Computed values

Task: estimate the RPBE result for BaSrSi4 [#20] (remark: doubtful: it includes the strain energy of another functional's geometry).
Answer: energy of formation -0.3 eV/atom

Q: What does PBE+D3 give for Ga2Al3P3As2 [#160] (remark: doubtful: it includes the strain energy of another functional's geometry)?
A: The energy of formation is -0.5 eV/atom.

Q: What does PET-OMat-S (machine-learned potential) give for CoNiSi2 [Pmc21]?
A: The energy of formation is -0.5 eV/atom.

Q: What does r²SCAN give for TiNb2Al9 [#12]?
A: The energy of formation is -0.5 eV/atom.

Q: What does PBE give for rocksalt zirconium(III) nitride?
A: The energy of formation is -1.8 eV/atom.
Experiment gives it a formation enthalpy of -365.3 kJ/mol (298.15 K).

Task: estimate the PBEsol result for Hf3CoNiSi3 [#36].
Answer: energy of formation -0.9 eV/atom

Task: estimate the MACE-MPA-0 (machine-learned potential) result for Pd4Ni2Sn3 [#38].
Answer: energy of formation -0.4 eV/atom

Task: estimate the MACE-MPA-0 (machine-learned potential) result for TiCoSi [#62].
Answer: energy of formation -0.8 eV/atom